First-principles data

In the lab, bulk CdGeP2 (chalcopyrite, I-42d) shows a band gap of 1.72 eV (298 K, direct). According to HSE06@PBE, the chalcopyrite cadmium germanium phosphide (110) surface (6.1 Å thick layer) has a calculated smallest direct gap of 1.181 eV.
At the PW91 level, the ordered Ge₀.₇₅Si₀.₂₅ (112̄0) surface [#156] (H-terminated 9.9 Å slab) shows a calculated smallest direct gap of 1.361 eV.
In experiments on SiC (3C, F-43m), the smallest direct gap is 6.0 eV (298 K). According to GLLB-SC, 4H-SiC [P63mc] has a calculated smallest direct gap of 4.730 eV.
At the HSE06@PBE level, a film, in (112̄0) orientation, of In₂GaAs₃ (approximately 11 Å thick, {110} in cubic notation, with phosphorus replacing the outermost arsenic) shows a calculated smallest direct gap of 1.170 eV.